{"formula": "the gas-phase addition Ta((CH3)3CN)(N(CH3)2)3 + Si2H6 → Ta(SiH3NC(CH3)3)(N(CH3)2)3(SiH3)", "xc": "ωB97X-D3(BJ)", "Hirshfeld atomic charge q(Ta) in the product [e]": 0.60, "q_Hirshfeld(Si) at the reaction site in the product [e]": 0.31}